Q: What does PBEsol ΔSCF on HSE06 geometries give for an Al atom (bonded to 1 Ga at 2.41 Å and 3 As at 2.46 Å; bonded to the added Ga; 3.5 Å into the Al0.25Ga0.75As from the interface) at Ga on As's site (charge -1; spin moment 1 μB; 4.9 Å into the Al0.25Ga0.75As from the interface) in a stack of pseudomorphic Al0.25Ga0.75As on GaAs(001) (remark: atoms' shifts narrowly missed their lab check; one small model of the interface; the alloy is an ordered stand-in; not converged with the cell's size; the frozen core made Al's shifts 12% off in test molecules)?
A: The Al 2p initial-state shift referenced to the same atom without the defect is -0.86 eV and the final-state contribution to the Al 2p core-level shift relative to the same atom without the defect is -0.05 eV.